Computed values

Q: What does DFT-LDA give for a (11-20)-oriented film of ZrAuGa intermetallic (~9 Å thick, outermost Au replaced by Cu)?
A: The computed VBM–CBM gap is 0.00 eV.